bare (100)-oriented germanium surface with asymmetric dimers in a primitive (2×2) pattern, Mg atom (in C5H5Mg; bonded to 5 C, and to 2 Ge of the surface) of the adsorbed product of the step MgCp2 → Mg(C5H5)* + C5H5*, adsorbate coverage of 0.78 per nm² by PBEsol ΔSCF on r2SCAN+rVV10 geometries (remark: its lab check passed, but had no case like this; its calibration, in a metal, may not carry over; the product may have lower forms) -> BE(Mg 2p3/2) relative to E_vac of the surface prior to adsorption (single-line experimental calibration) 54.81 eV